{"formula": "C5H7N3", "sg": "P2_12_12_1", "xc": "r2SCAN+rVV10", "formation energy [eV/atom]": -0.10}
{"formula": "Zn3LaP3", "sg": "P6_3/m", "xc": "r²SCAN", "formation energy [eV/atom]": -0.73}
{"formula": "Zr6TiIn5", "sg": "P2/m", "xc": "r²SCAN", "formation energy [eV/atom]": -0.36}
{"formula": "Rh2NiGe", "sg": "Fmmm", "xc": "r²SCAN", "formation energy [eV/atom]": -0.29}
{"formula": "Sc3Zr3TiN8", "sg": "R-3m", "xc": "r²SCAN", "formation energy [eV/atom]": -1.93}
{"formula": "Nb9HfBa4O18", "sg": "P4/mmm", "xc": "r²SCAN", "formation energy [eV/atom]": -2.90}
{"formula": "Y4SeS2", "sg": "R-3m", "xc": "r²SCAN", "formation energy [eV/atom]": -1.88}
{"formula": "BeCs2Se2", "sg": "Cmmm", "xc": "r2SCAN+rVV10", "formation energy [eV/atom]": -1.18}
{"formula": "PuCrRbO6", "sg": "P2_1", "xc": "r²SCAN", "formation energy [eV/atom]": -2.42}
{"formula": "PuCuKSe2S", "sg": "P2_1/m", "xc": "r2SCAN+rVV10", "formation energy [eV/atom]": -1.35}
{"formula": "Pt3NiSc2", "sg": "Cmmm", "xc": "r²SCAN", "formation energy [eV/atom]": -1.08}
{"formula": "Zn4Ag3Sc", "sg": "P4/mmm", "xc": "r²SCAN", "formation energy [eV/atom]": -0.12}
{"formula": "Ga3YSr", "sg": "Cmcm", "xc": "r²SCAN", "formation energy [eV/atom]": -0.64}
{"formula": "AuPt2La4", "sg": "I4_1/amd", "xc": "r²SCAN", "formation energy [eV/atom]": -0.94}
{"formula": "AlCmO3", "sg": "R-3c", "xc": "r²SCAN", "formation energy [eV/atom]": -3.47}
{"formula": "Sn2Zn2Ba", "sg": "P4/nmm", "xc": "r²SCAN", "formation energy [eV/atom]": -0.47}
{"formula": "PtBaS3", "sg": "P6_3/mmc", "xc": "r²SCAN", "formation energy [eV/atom]": -1.18}
{"formula": "ZnK4Cl6", "sg": "R-3c", "xc": "r2SCAN+rVV10", "formation energy [eV/atom]": -2.07}
{"formula": "NaSi6", "sg": "Cmcm", "xc": "r²SCAN", "formation energy [eV/atom]": 0.04}
{"formula": "Al2SrTe4", "sg": "I422", "xc": "r2SCAN+rVV10", "formation energy [eV/atom]": -0.99}
{"formula": "Ag4Cs3Cl9", "sg": "R-3m", "xc": "r2SCAN+rVV10", "formation energy [eV/atom]": -1.32}
{"formula": "Ga2Pd8Zr", "sg": "C2/m", "xc": "r²SCAN", "formation energy [eV/atom]": -0.60}
{"formula": "Al3TbSrO7", "sg": "Cmm2", "xc": "r²SCAN", "formation energy [eV/atom]": -3.44}
{"formula": "Sr2PtZn7", "sg": "P-4m2", "xc": "r²SCAN", "formation energy [eV/atom]": -0.35}